DFT results

Formula	Space group	Method	ΔE_mix vs. P4/mmm MgZrNi2 and P4/mmm MgHfNi2 [meV atom⁻¹]
ordered MgHf0.5Zr0.5Ni2	Cmmm, No. 65	PET-OMat-S (machine-learned potential)	-0.194